CdF2 (111), reaction Cd(HCOO)* + F* → Cd vacancy + CdF(HCOO)(g) at a top Cd atom (originally bonded to 7 F), 1.50 nm^2 surface supercell
functional: RPBE//r2SCAN+rVV10
remark: not checked against measurements; a state may be metastable
desorption energy of the etch product: 2.03 eV

pristine Rh(111), ordered monolayer of the phosphonic acid C4H11O3P (R-PO(OH)2 → RPO3* + H2, R = butyl), packing density 4.6 molecules/nm², 2 per supercell
functional: rev-vdW-DF2
remark: not checked against measurements
reaction energy per molecule (from the uncoated surface and the gas, negative if favourable): -1.06 eV
reaction energy per area (from the uncoated surface and the gas, negative if favourable): -4.9 eV/nm²
work function of the uncoated surface: 5.46 eV